Computed values

At the r²SCAN level, a neutral Ti vacancy in Ti4C3N (R-3m) (site 6c at 0 0 0.12, Ti-rich) shows a formation energy of 6.3 eV.
At the HSE06 level, a W–Al defect pair (WHf–AlHf) in monoclinic HZO (Pc) (ordered alloy phase) (remark: some electrons of Al_Hf–W_Hf(-4) may be the host's own; Al_Hf–W_Hf(-4) may not be converged; some electrons of Al_Hf–W_Hf(-5) may be the host's own; Al_Hf–W_Hf(-5) may not be converged) shows an E(4-/5-) - E_VBM of 5.24 eV and an E_CBM - E(4-/5-) of 0.34 eV.